MoV$_2$O$_8$ (C2) by PBEsol (remark: doubtful: a label or description may not fit the structure that was computed) → energy difference ΔE with respect to the Cmm2 ordered configuration 5.327 meV/atom
ordered Ga$_{0.5}$In$_{0.5}$P$_{0.75}$As$_{0.25}$ (I$\bar{4}$m2) by MS2 (remark: doubtful: it includes the strain energy of another functional's geometry) → energy difference ΔE with respect to the Cmm2 ordered configuration 10.80 meV/atom
ordered In$_{0.25}$Ga$_{0.75}$P$_{0.5}$Sb$_{0.5}$ (Cmm2), P1 ordering by SCAN0 (remark: doubtful: it includes the strain energy of another functional's geometry) → energy difference ΔE with respect to the Cmm2 ordered configuration -0.020 meV/atom
In2Ga2PAs3 (F-43m) by PBEsol → energy difference ΔE with respect to the Cmm2 ordered configuration 12.23 meV/atom
NbLi$_3$S$_2$Se$_2$ (Cc), 53% unlike-species pairs, Cc ordering by HSE06 (remark: doubtful: a label or description may not fit the structure that was computed) → energy difference ΔE with respect to the Cmm2 ordered configuration 0.930 meV/atom